Calculated properties

When interstitial Mg in Zr4N5 in C2/m is calculated with DFT (r2SCAN) (remark: with one Zr atom pushed out of its site), the insertion voltage for a single Mg atom is 0.49 V and the volume occupied by a single inserted Mg atom is -1.6 Å³.
When Th2C3 in I-43d is calculated with DFT (r2SCAN), the mass density is 10.56 g/cm^3, the E$_{compound}$ − E$_{competing}$ phases is 22 meV atom⁻¹, the E$_{coh}$ is 7.32 eV atom⁻¹ and the electronic DOS g(E$_{F}$) is 0.37 per eV per atom.
We ran DFT (r2SCAN) on interstitial S in La5RhGa2 in Pbam and found that its binding energy of a single interstitial S atom is 3.38 eV, its volume occupied by a single inserted S atom is 18.5 Å³ and its Δμ$_{tot}$ of the cell upon incorporation of a single S atom is 0.62 μB.
We ran DFT-PBEsol on Ta4CN in C2/m and found that its magnetic moment per atom is 0.00 μB per atom.